Computed values

| Crystal | Symmetry | Case | Theory | Remark | Result | experiment |
|---|---|---|---|---|---|---|
| cubic WNa₂O₄ | - | - | G0W0@r2SCAN, before the exciton | - | calculated band gap by G0W0, before the exciton 7.87 eV | - |
| Zn₃Co | I4/mmm, no. 139 | - | r2SCAN+rVV10 | - | calculated band gap 0.00 eV | - |
| Ni₆Ge₂B(112̄1) | P6̄2m, no. 189 | spin polarisation off | DFT-r2SCAN | - | surface energy 1.76 J/m2 | - |
| CdPt | Pmma, no. 51 | - | DFT-r2SCAN | - | net moment 0.00 μB/atom | - |
| PuRbCl₆ | P3̄1c, no. 163 | - | r2SCAN+U | - | net moment 0.00 μB/atom | - |
| Rh₂Ru | P3̄m1, no. 164 | - | DFT-PBEsol | - | shear modulus 136 GPa; Young's modulus 355 GPa | - |
| Zn₄Pt₄La₃Ba₂K₃C₁₂ | P3m1, no. 156 | - | r2SCAN+rVV10 | - | density 5.77 g/cm³; energy above competing phases 40 meV/atom; cohesive energy 5.54 eV/atom; states at Fermi level 0.39 per eV per atom | - |
| Th₂MnN₃(103) | Immm, no. 71 | - | r2SCAN+rVV10 | - | work function 3.15 eV | - |
| LiAlSi2N4 | Pbca | - | DFT-r2SCAN | - | energy of formation -1.30 eV/atom | - |
| CaAl2SiO6 | P21/c | - | DFT-HSE06 | - | calculated band gap 6.77 eV | - |
| Ba₂₃ZnSb₈B₈O₂₄(0001) | P3m1, no. 156 | - | DFT-r2SCAN | may be polar | surface energy 0.61 J/m2 | - |
| Au₂BaGeSe₄ | I222, no. 23 | - | r2SCAN+rVV10 | - | volume 27.5 Å³/atom | - |
| Te₃SO₁₂ | P1̄, no. 2 | - | DFT-HSE06 | - | calculated band gap 2.04 eV | - |
| Mn₂Mg₅O₈ | Immm, no. 71 | ion: Cu, by: interstitial, directions: 1 | a learned potential (on structures that it relaxed and DFT didn't) | - | migration barrier for interstitial Cu along the easiest path, by a learned potential 5.63 eV | - |
| UBaSiO₆ | P4₂/m, no. 84 | element: O | DFT-r2SCAN | - | energy of a vacancy of O in a face 2.50 eV | - |
| SnMgF₆ | R3̄, no. 148 | - | r2SCAN+rVV10 | - | hole mass in the lightest direction 9.16 mₑ; hole mass in the heaviest direction 10.91 mₑ; distance from the holes' edge to the other spin's 0.00 eV; holes' distance to the next band at their edge 0.09 eV | - |
| Bi₃K₄SbO₁₂ | R3, no. 146 | - | DFT-r2SCAN | - | density 5.58 g/cm³; energy above competing phases 7 meV/atom; cohesive energy 3.75 eV/atom | - |
| AgAlTeSe | I212121 | - | r2SCAN+rVV10 | - | calculated band gap 1.59 eV | - |
| K3PtO4 | P2/c | - | DFT-r2SCAN | - | net moment 0.00 μB/atom | - |
| TcTiZr₃HfSe₁₂ | P1, no. 1 | - | r2SCAN+rVV10 | - | lead of parallel spins over the best other order -29 meV per magnetic atom | - |
| NiCeSb | P6₃/mmc, no. 194 | - | DFT-r2SCAN | - | energy of formation -0.91 eV/atom | - |
| ZnLaAsTe | P3m1, no. 156 | - | r2SCAN+rVV10 | - | net moment 0.00 μB/atom | - |
| GeSe | Pnma, no. 62 | - | r2SCAN+rVV10 | - | density 5.29 g/cm³; energy above competing phases 6 meV/atom; cohesive energy 3.62 eV/atom | GeSe (orthorhombic, Pnma): density 5.6 g/cm³ (298 K) |
| Ag3VS4 | I-42m | - | DFT-HSE06 | - | calculated least direct gap 1.58 eV; calculated band gap with spin-orbit coupling 1.04 eV | - |
| Ga₂CuAgO₄ | P6̄m2, no. 187 | Heᵢ center | DFT-r2SCAN | in a cell of 24 atoms | binding energy of one added He atom -1.35 eV; volume that one added He atom takes up 2.9 Å³ | - |
| ZnAl2Ge3Te3 | C2/m | - | DFT-r2SCAN | - | shear modulus 16 GPa; Young's modulus 41 GPa | - |
| InZrF7 | P21/c | (11-1) surface | DFT-r2SCAN | perhaps lowered by a distortion | surface energy 0.62 J/m2 | - |
| Nb₂TiScC₃N | P2₁/m, no. 11 | - | DFT-r2SCAN | - | bulk modulus 270 GPa | - |
| RbRuF4 | Amm2 | - | DFT-r2SCAN | the magnetic order is undecided | net moment 0.06 μB/atom | - |
| Na₆B₂O₇(102̄) | P1̄, no. 2 | - | DFT-r2SCAN | - | ionization energy 3.69 eV | - |
| ordered Mg₀.₇₅Zn₀.₂₅O | Pmn2₁, no. 31 | - | DFT-r2SCAN | - | calculated band gap 3.44 eV | - |
| AlCo₃Ta₂ | R3̄m, no. 166 | - | DFT-r2SCAN | - | density 11.82 g/cm³; energy above competing phases 166 meV/atom; cohesive energy 5.85 eV/atom; states at Fermi level 0.80 per eV per atom | - |